Mo3TiCN(100) surface in Imm2, No. 44, 8.5 Å film / GGA-PBE / density of states within about 0.2 eV of the Fermi level: 0.788 states/eV per atom